one Zr atom on free-standing graphene with a Stone-Wales defect, relaxed adsorption geometry by r²SCAN+rVV10 (remark: this method missed its lab check; the atom heals the defect) → distance from the sheet's mid-plane 2.01 Å
one Ca atom on free-standing graphene with a Stone-Wales defect, transition-state structure for through-plane migration across the sheet by r²SCAN+rVV10 → distance from the sheet's mid-plane 0.26 Å, Bader charge of Ca 1.39 e, Hirshfeld moment of Ca 0.06 μB, net spin moment 0 μB, shortest Ca-C distance 2.13 Å, deformation energy of the sheet 9.25 eV
one Ru atom on free-standing pristine monolayer 1H-MoS$_{2}$, at 6% biaxial tension, relaxed adsorption geometry by r²SCAN+rVV10 (remark: this method missed its lab check) → distance from the sheet's mid-plane 2.62 Å
single Co atom on suspended pristine graphene, 4% biaxial tension applied, relaxed adsorption geometry by r²SCAN+rVV10 (remark: this method missed its lab check) → distance from the sheet's mid-plane 1.45 Å
one Li atom on free-standing pristine monolayer 1H-WSe2, at 4% biaxial tension, at the transition state for passing through by r²SCAN+rVV10 → distance from the sheet's mid-plane 0.40 Å, Bader charge of Li 0.81 e, Hirshfeld moment of Li 0.03 μB, net spin moment 1 μB, shortest Li-Se distance 2.33 Å, shortest Li-W distance 2.35 Å
one Ca atom on free-standing pristine monolayer GaSe, at the transition state for passing through by r²SCAN+rVV10 → distance from the sheet's mid-plane 0.00 Å, Bader charge of Ca 1.34 e, Hirshfeld moment of Ca 0.00 μB, net spin moment 0 μB, shortest Ca-Ga distance 2.83 Å, shortest Ca-Se distance 2.87 Å
Fe adatom on a free-standing 1T-TiS$_{2}$ monolayer with a nearest-neighbour S divacancy across the layer, one vacancy in the top and one in the bottom face, at the global minimum of the potential energy surface by r²SCAN+rVV10 → distance from the sheet's mid-plane 1.53 Å, Bader charge of Fe 0.51 e, Hirshfeld moment of Fe 2.43 μB, net spin moment 2.01 μB, shortest Fe-S distance 2.12 Å, shortest Fe-Ti distance 2.56 Å
Cr on free-standing 1L h-BN with a V_B whose 3 under-coordinated rim atoms are replaced by O, relaxed adsorption geometry by r²SCAN+rVV10 (remark: this method missed its lab check) → distance from the sheet's mid-plane 1.92 Å
single Sr atom on free-standing graphene with a C monovacancy, transition-state structure for through-plane migration across the sheet by r²SCAN+rVV10 → distance from the sheet's mid-plane 0.12 Å, Bader charge of Sr 1.46 e, Hirshfeld moment of Sr 0.06 μB, net spin moment 0 μB, shortest Sr-C distance 2.31 Å, deformation energy of the sheet 8.46 eV
one Ir atom on free-standing pristine monolayer 1T-HfS2, at the transition state for passing through by r²SCAN+rVV10 → distance from the sheet's mid-plane 0.10 Å, Bader charge of Ir -0.23 e, Hirshfeld moment of Ir 0.19 μB, net spin moment 1 μB, shortest Ir-S distance 2.38 Å, shortest Ir-Hf distance 2.51 Å
one Sc atom on free-standing monolayer h-BN with a four-atom hole (one B and its three neighbours), where it lands by r²SCAN+rVV10 (remark: this method missed its lab check) → distance from the sheet's mid-plane 0.01 Å
single Sn atom on freestanding graphene with a H-terminated four-atom hole (one C and its three neighbours), one H on each of 6 rim atoms, relaxed adsorption geometry by r²SCAN+rVV10 (remark: this method missed its lab check) → distance from the sheet's mid-plane 1.67 Å
one zinc atom on free-standing graphene with a six-atom hole (one ring) whose 6 rim atoms are replaced by oxygen, relaxed adsorption geometry by r²SCAN+rVV10 (remark: this method missed its lab check) → distance from the sheet's mid-plane 2.12 Å
one Ca atom on a perfect hexagonal SiO$_{2}$ bilayer sheet without a substrate, relaxed adsorption geometry by r²SCAN+rVV10 (remark: this method missed its lab check) → distance from the sheet's mid-plane 2.83 Å
one Zn atom on free-standing pristine monolayer 1H-MoTe2, at the transition state for passing through by r²SCAN+rVV10 → distance from the sheet's mid-plane 2.47 Å, Bader charge of Zn 0.35 e, Hirshfeld moment of Zn 0.09 μB, net spin moment 0 μB, shortest Zn-Te distance 2.42 Å, shortest Zn-Mo distance 2.66 Å
one Ti atom on free-standing pristine monolayer 1H-MoS$_{2}$, at 2% biaxial tension, relaxed adsorption geometry by r²SCAN+rVV10 (remark: this method missed its lab check) → distance from the sheet's mid-plane 2.95 Å